Calculated properties

ordered AlSb₀.₅As₀.₅ in P4̄m2, 1:1 superlattice
functional: PET-OMAD-S (machine-learned potential)
bulk modulus: 58 GPa

CoPt in P4/nmm, 2:2 superlattice
functional: PET-OMat-S (machine-learned potential)
bulk modulus: 208 GPa

TaNbAsP in Cm, 1 + 1 superlattice
functional: SevenNet-0 (machine-learned potential)
bulk modulus: 174 GPa

diamond-cubic germanium
functional: SevenNet-0 (machine-learned potential)
bulk modulus: 43 GPa
measured: bulk modulus = 75 GPa (diamond, single crystal, adiabatic)

ZnHgHf₂O₆ in R32, 1:1 superlattice
functional: MACE-MPA-0 (machine-learned potential)
bulk modulus: 174 GPa

SnTiSe₄ in I4̄
functional: SevenNet-0+D3(BJ) (machine-learned potential)
remark: doubtful: it relaxed to a cell whose proportions differ from the given one's by over 8%
bulk modulus: 29 GPa

Ti₂Cr₂CN₃ in Cmm2, 2:2 superlattice
functional: MACE-MPA-0 (machine-learned potential)
bulk modulus: 225 GPa

Nb2TiCN2 in Pm
functional: PET-OMAD-S (machine-learned potential)
bulk modulus: 248 GPa

ordered TiSi₀.₅Ge₀.₅ in Pmmm
functional: PET-MAD-S 1.6 (machine-learned potential)
bulk modulus: 125 GPa

zinc-blende AlAs in F-43m
functional: PBEsol
bulk modulus: 72 GPa
measured: bulk modulus = 77 GPa (zincblende)

Mn₂Fe₂Pt₂CoNi in Pc, 2:2 superlattice
functional: MACE-MPA-0 (machine-learned potential)
bulk modulus: 139 GPa

FeCo₂Ni in P4/mmm
functional: MEAM (force field)
bulk modulus: 214 GPa

TaHfVC₂ in R3m
functional: MACE-MPA-0 (machine-learned potential)
bulk modulus: 221 GPa

Cs2SnBr3Cl3 in R-3m, 2 + 2 superlattice
functional: PET-MAD-S 1.6 (machine-learned potential)
bulk modulus: 11 GPa

Hf3Zr3O2 in P312, 2 + 2 superlattice
functional: SevenNet-l3i5 (machine-learned potential)
bulk modulus: 142 GPa

TaVC₂ in Imm2
functional: PET-OMat-S (machine-learned potential)
bulk modulus: 291 GPa

GaInNAs in P3m1
functional: PET-OMat-S (machine-learned potential)
bulk modulus: 67 GPa

CdHgZn₂Se₂Te₂ in Pmm2, 1:1 superlattice
functional: Stillinger-Weber (force field)
bulk modulus: 55 GPa

zinc-blende GaAs in F-43m
functional: LDA
bulk modulus: 76 GPa
measured: bulk modulus = 75.5 GPa

RbNaH₂O₂ in Pm
functional: MACE-MPA-0 (machine-learned potential)
bulk modulus: 13 GPa

FeCoB₂ in Pbcm, 2:2 superlattice
functional: PET-OMat-S (machine-learned potential)
remark: not the ground state
bulk modulus: 270 GPa

In₄N₂SbAs in Pmm2, 1:1 superlattice
functional: MACE-MPA-0 (machine-learned potential)
bulk modulus: 67 GPa

Cu₂ScAlO₄ in P6̄m2, 2:2 superlattice
functional: MACE-MPA-0 (machine-learned potential)
bulk modulus: 137 GPa

Mg2TeSe in P4/nmm, 2 + 2 superlattice
functional: PBE
bulk modulus: 50 GPa

Sc₄AlGaN₆ in P4/mmm, 1:1 superlattice
functional: SevenNet-0 (machine-learned potential)
bulk modulus: 236 GPa

ZnCdHg₂S₄ in P3m1, 1:1 superlattice
functional: Stillinger-Weber (force field)
bulk modulus: 76 GPa

Ga₂AlInO₆ in Cm, 1:1 superlattice
functional: SevenNet-l3i5 (machine-learned potential)
bulk modulus: 146 GPa

MgZnSi₂O₆ in P2/m, 2:2 superlattice
functional: SevenNet-l3i5 (machine-learned potential)
bulk modulus: 157 GPa

Mg₂CdP₂ in P4̄m2
functional: MACE-MPA-0 (machine-learned potential)
bulk modulus: 62 GPa

MgZnCd₂Te₄ in Pmm2, 1:1 superlattice
functional: PET-OMat-S (machine-learned potential)
bulk modulus: 36 GPa

Co2NiIrAl4 in P4/mmm, 1 + 1 superlattice
functional: PET-OMat-S (machine-learned potential)
bulk modulus: 180 GPa

zinc blende indium(III) antimonide
functional: PET-OMat-S (machine-learned potential)
bulk modulus: 37 GPa
measured: bulk modulus = 47 GPa (zincblende)